At the r2SCAN-D4/SMD//B3LYP-D4 level, HF-induced splitting of SiF3-Ge(SiH3)3 (SiGe model cluster) at its Si–Ge bond under aqueous conditions (microsolvated by 3 extra waters, 1 mol/L etchant, associative route) (remark: this method missed its lab check; B3LYP-D4 and ωB97M-V disagree, so the saddle may be misplaced; ωB97M-V's barriers for Ge and SiGe are far above those from measured etch rates) shows a Gibbs energy of activation at 25 °C taken as the largest increase from the reactants or any preceding minimum of 55.1 kJ mol⁻¹ and a log10 of the reaction rate per bond in 1/s from the Eyring equation at 25 °C with 1 M etchant of 3.1.